Computed values

r²SCAN+rVV10 predicts that orthorhombic antiperovskite Ba<sub>3</sub>GeO has an electron effective mass along the b axis of 0.26 m0, an a-axis electron effective mass of 0.59 m0 and an electron m* (∥ c) of 1.2 m0. DFT (r2SCAN) predicts that monoclinic AlVTi (C2/m) has a magnetic moment of 0.00 μB/atom. DFT (r2SCAN) gives monoclinic Ga<sub>5</sub>Cu (P2<sub>1</sub>/m) an electron occupation of the 3d subshell per copper atom of 9.7, an occupied Cu 3d band center relative to the Fermi level of -4.00 eV, an electron occupation of the 4s subshell per gallium atom of 1.1, an occupied Ga 4s band center relative to the Fermi level of -6.12 eV, an electron occupation of the 4p subshell per gallium atom of 2.0 and an occupied Ga 4p band center relative to the Fermi level of -4.17 eV. DFT (r2SCAN) predicts that rhombohedral Fe<sub>15</sub>V<sub>2</sub>Y<sub>2</sub> (R-3m) has a calculated band gap of 0.00 eV. DFT (r2SCAN) gives monoclinic PtCoLa<sub>4</sub> (C2/c) a La 5d partial density of states at the Fermi level per eV per La atom of 0.73, a La 4f partial density of states at the Fermi level per eV per La atom of 0.075, a Co 3d partial density of states at the Fermi level per eV per Co atom of 0.31 and a Pt 5d partial density of states at the Fermi level per eV per Pt atom of 0.099. DFT (r2SCAN) predicts that AgAlSnSe4 (Imma) has a bulk/shear modulus ratio of 2.81, a longitudinal sound velocity of 4.12 km/s, a transverse acoustic velocity of 2.02 km/s, an average sound velocity of 2.27 km/s, a Debye characteristic temperature of 234 K and a minimal lattice thermal conductivity (k<sub>min</sub>) of 0.54 W/(m·K). DFT (r2SCAN) gives orthorhombic Al<sub>3</sub>Ni<sub>3</sub>ZrSc<sub>2</sub> (Amm2) an electron occupation of the 3d subshell per scandium atom of 1.9, an occupied Sc 3d band center relative to the Fermi level of -1.92 eV, an electron occupation of the 4d subshell per zirconium atom of 3.2, an occupied Zr 4d band center relative to the Fermi level of -2.25 eV, an electron occupation of the 3d subshell per nickel atom of 8.9 and an occupied Ni 3d band center relative to the Fermi level of -2.14 eV. DFT (r2SCAN) gives MgCu6Al8 (R-3) a K<sub>0</sub> of 110 GPa.